Computed values

formula & space group & method & result \\
\hline
CaMn₂F₆ & P4₂/mnm & r2SCAN+U & mean atoms-in-molecules (AIM) charge on Ca 1.69 e; mean atoms-in-molecules (AIM) charge on Mn 1.66 e; mean atoms-in-molecules (AIM) charge on F -0.83 e \\
RuAsP & Pmn2₁ & r²SCAN & mean atoms-in-molecules (AIM) charge on Ru 0.11 e; mean atoms-in-molecules (AIM) charge on As 0.01 e; mean atoms-in-molecules (AIM) charge on P -0.12 e \\
NiZrF₆ & R-3 & r2SCAN+U & mean atoms-in-molecules (AIM) charge on Ni 1.55 e; mean atoms-in-molecules (AIM) charge on Zr 2.91 e; mean atoms-in-molecules (AIM) charge on F -0.74 e \\
C₁₅H₁₇NO₄ & P-1 & r2SCAN+rVV10 & mean atoms-in-molecules (AIM) charge on C 0.18 e; mean atoms-in-molecules (AIM) charge on H 0.20 e; mean atoms-in-molecules (AIM) charge on O -1.26 e; mean atoms-in-molecules (AIM) charge on N -1.16 e \\
Na₅InCl₆ & C2/m & r2SCAN+rVV10 & mean atoms-in-molecules (AIM) charge on Na 0.88 e; mean atoms-in-molecules (AIM) charge on In 0.76 e; mean atoms-in-molecules (AIM) charge on Cl -0.86 e \\
C9H14Br4 & P-1 & r2SCAN+rVV10 & mean atoms-in-molecules (AIM) charge on C 0.02 e; mean atoms-in-molecules (AIM) charge on H 0.02 e; mean atoms-in-molecules (AIM) charge on Br -0.11 e \\
Li₂CeHfSe₄ & P2/m & r²SCAN & mean atoms-in-molecules (AIM) charge on Li 0.91 e; mean atoms-in-molecules (AIM) charge on Ce 1.68 e; mean atoms-in-molecules (AIM) charge on Hf 1.94 e; mean atoms-in-molecules (AIM) charge on Se -1.36 e \\
Mg₈Ni₂Pt & C2/m & r²SCAN & mean atoms-in-molecules (AIM) charge on Mg 1.44 e; mean atoms-in-molecules (AIM) charge on Ni -3.71 e; mean atoms-in-molecules (AIM) charge on Pt -4.10 e \\
LaPt₃Cu₂ & P6/mmm & r²SCAN & mean atoms-in-molecules (AIM) charge on La 1.75 e; mean atoms-in-molecules (AIM) charge on Pt -0.69 e; mean atoms-in-molecules (AIM) charge on Cu 0.16 e \\
ThMgSn & I4/mmm & r²SCAN & mean atoms-in-molecules (AIM) charge on Th 1.27 e; mean atoms-in-molecules (AIM) charge on Mg 1.18 e; mean atoms-in-molecules (AIM) charge on Sn -2.45 e \\
Ba₃In₂Si₃ & Cmcm & r²SCAN & mean atoms-in-molecules (AIM) charge on Ba 1.18 e; mean atoms-in-molecules (AIM) charge on In -0.01 e; mean atoms-in-molecules (AIM) charge on Si -1.17 e \\
Fr2CuCr4O14·2H2O & P-1 & r2SCAN+U & mean atoms-in-molecules (AIM) charge on Fr 0.95 e; mean atoms-in-molecules (AIM) charge on Cu 1.36 e; mean atoms-in-molecules (AIM) charge on Cr 2.19 e; mean atoms-in-molecules (AIM) charge on O -0.91 e; mean atoms-in-molecules (AIM) charge on H 0.65 e \\